compound  system  method  remark  result
amorphous phase of In-Ga-Zn-O with 4:1:1 cation stoichiometry  In atom (with a share of the trapped electrons; neighbours O at 2.12, 2.20, 2.28 and 2.36 Å; nearest metal In at 3.16 Å; 1.87 Å from the defect) at an O vacancy holding one H (charge -1; as H on metal; the missing O was bonded to 4 In; nearest metals In at 1.9 Å, In at 1.9 Å, In at 2.2 Å, In at 2.7 Å and In at 3.9 Å)  LAK on r²SCAN geometries  such values missed their lab check, which had only other elements; a learned potential made the glass; it may ionize in a larger cell; metals trap two of the electrons, and in HSE06 such forms are almost never as stable as charge +1  quadrupole coupling C_Q of ¹¹⁵In -262 MHz; field-gradient asymmetry η 0.62
amorphous indium-gallium oxide (3:1 In:Ga)  In atom (with a share of the trapped electrons; neighbours O at 2.07, 2.22 and 2.33 Å; nearest metal In at 3.06 Å; 4.11 Å from the defect) at interstitial H (charge -1; as a hydroxyl; nearest metals In at 2.3 Å, In at 2.4 Å, In at 2.7 Å, In at 2.9 Å and In at 2.9 Å)  LAK on r²SCAN geometries  such values missed their lab check, which had only other elements; a learned potential made the glass; metals trap two of the electrons, and in HSE06 such forms are almost never as stable as charge +1  quadrupole coupling C_Q of ¹¹⁵In -371 MHz; field-gradient asymmetry η 0.47
amorphous indium-gallium oxide (2:1 In:Ga)  In atom (with a share of the trapped electrons; neighbours O at 2.21, 2.25, 2.31, 2.35 and 2.40 Å; nearest metal In at 2.84 Å; 5.91 Å from the defect) at interstitial H (charge -1; as a hydroxyl; nearest metals In at 2.5 Å, In at 2.6 Å, In at 2.7 Å, Ga at 2.8 Å and Ga at 3.1 Å)  HSE06 on r²SCAN geometries  such values missed their lab check, which had only other elements; a learned potential made the glass; metals trap two of the electrons, and in HSE06 such forms are almost never as stable as charge +1; includes a lasting rearrangement of the glass  quadrupole coupling C_Q of ¹¹⁵In -248 MHz; field-gradient asymmetry η 0.17
amorphous In2O3  In atom (bonded to 5 O at 2.04 to 2.16 Å), defect-free, quenched sample 5  LAK on r²SCAN geometries  such values missed their lab check, which had only other elements; a learned potential made the glass  quadrupole coupling C_Q of ¹¹⁵In 100 MHz
amorphous phase of In-Ga-Zn-O with 2:3:1 cation stoichiometry  In atom (with a share of the trapped electrons; neighbours O at 2.17, 2.27, 2.27 and 2.40 Å; H at 1.91 Å; nearest metal Ga at 2.82 Å; 1.77 Å from the defect) at an O vacancy holding one H (charge -1; as H on metal; the missing O was bonded to 1 In, 1 Ga and 1 Zn; nearest metals In at 1.8 Å, Zn at 2.1 Å, Ga at 2.3 Å, In at 3.2 Å and In at 3.3 Å)  HSE06 on r²SCAN geometries  such values missed their lab check, which had only other elements; a learned potential made the glass; it may ionize in a larger cell; metals trap two of the electrons, and in HSE06 such forms are almost never as stable as charge +1; includes a lasting rearrangement of the glass  quadrupole coupling C_Q of ¹¹⁵In 294 MHz; field-gradient asymmetry η 0.34
amorphous phase of In-Ga-Zn-O with 3:2:1 cation stoichiometry  In atom (bonded to 4 O; to 5 O without the defect; 3.27 Å from the defect) at an O vacancy holding two H (charge +2; as one H on metal and a hydroxyl; the missing O was bonded to 2 In and 1 Ga; nearest metals In at 2.0 Å, In at 2.1 Å, Ga at 2.8 Å, Ga at 3.0 Å and Ga at 3.4 Å)  HSE06 on r²SCAN geometries  such values missed their lab check, which had only other elements; a learned potential made the glass  quadrupole coupling C_Q of ¹¹⁵In -318 MHz
amorphous InGaZnO4 (cooled at 3 K/ps)  In atom (bonded to 5 O at 2.09 to 2.20 Å), defect-free, quenched sample 6  r²SCAN with semicore states  such values missed their lab check, which had only other elements; a learned potential made the glass  quadrupole coupling C_Q of ¹¹⁵In 334 MHz
amorphous phase of In-Ga-Zn-O with 10:1:1 cation stoichiometry  In atom (bonded to 6 O; 2.81 Å from the defect) at interstitial H (charge +1; as a hydroxyl; nearest metals In at 2.8 Å, Zn at 2.8 Å, In at 2.9 Å, Ga at 3.4 Å and In at 3.7 Å)  LAK on r²SCAN geometries  such values missed their lab check, which had only other elements; a learned potential made the glass; includes a lasting rearrangement of the glass  quadrupole coupling C_Q of ¹¹⁵In -236 MHz
amorphous indium-zinc oxide (5:1 In:Zn)  In atom (bonded to 6 O; 3.35 Å from the defect) at an O vacancy holding two H (charge 0; as two H on metals; the missing O was bonded to 3 In; nearest metals In at 2.0 Å, In at 2.3 Å, In at 2.5 Å, Zn at 2.9 Å and In at 3.4 Å)  DFT-r2SCAN  such values missed their lab check, which had only other elements; a learned potential made the glass  quadrupole coupling C_Q of ¹¹⁵In -158 MHz; field-gradient asymmetry η 0.61
amorphous phase of In-Ga-Zn-O with 2:1:2 cation stoichiometry  In atom (bonded to 5 O and 1 H; to 5 O without the defect; 2.15 Å from the defect) at an O vacancy with one H 3.5 Å away (charge -1; as H on metal; the missing O was bonded to 1 In, 1 Ga and 1 Zn; the metals nearest to the vacant site are Zn at 1.7 Å, In at 1.9 Å, In at 2.4 Å, Zn at 3.3 Å and In at 3.4 Å)  DFT-r2SCAN  such values missed their lab check, which had only other elements; a learned potential made the glass; it may ionize in a larger cell; metals trap two of the electrons, and in HSE06 such forms are almost never as stable as charge +1  quadrupole coupling C_Q of ¹¹⁵In -230 MHz; field-gradient asymmetry η 0.38
amorphous indium-zinc oxide (2:1 In:Zn)  In atom (bonded to 5 O at 2.07 to 2.34 Å), quenched, defect-free, sample ID 6  r²SCAN with semicore states  such values missed their lab check, which had only other elements; a learned potential made the glass  quadrupole coupling C_Q of ¹¹⁵In 167 MHz
amorphous indium-zinc oxide (1:3 In:Zn)  In atom (bonded to 5 O; to 6 O without the defect; 3.78 Å from the defect) at interstitial H (charge +1; as a hydroxyl; nearest metals Zn at 2.4 Å, Zn at 2.5 Å, In at 2.6 Å, In at 2.9 Å and Zn at 2.9 Å)  HSE06 on r²SCAN geometries  such values missed their lab check, which had only other elements; a learned potential made the glass; includes a lasting rearrangement of the glass  quadrupole coupling C_Q of ¹¹⁵In 290 MHz